{"compound": "amorphous InGaZnO4 of low density (4.75 g/cm³)", "system": "O atom (bonded to 2 In, 1 Ga and 1 Zn at 1.90 to 2.42 Å), defect-free, quenched sample 5", "method": "HSE06 on r2SCAN geometries", "remark": "such values missed their lab check; a learned potential made the glass", "NQCC C_Q for ¹⁷O [MHz]": -3.28}